Computed values

gallium zinc oxide (amorphous, 1 Ga per 5 Zn), Zn atom (bonded to 5 O; 2.83 Å from the defect) at an O vacancy holding two H (charge +2; as one H on metal and a hydroxyl; the missing O was bonded to 1 Ga and 3 Zn; nearest metals Ga at 1.7 Å, Zn at 2.1 Å, Zn at 2.1 Å, Zn at 2.3 Å and Zn at 3.4 Å) by DFT (r2SCAN) (remark: not checked against measurements; a learned potential made the glass; without the cell's charged background, about 0.2 eV higher per unit of positive charge; with the core hole its sign may differ) => initial-state zinc 1s core-electron binding energy minus its mean value in the film without defects 0.14 eV, initial-state ΔBE(Zn 1s) vs. the same atom without the defect 0.09 eV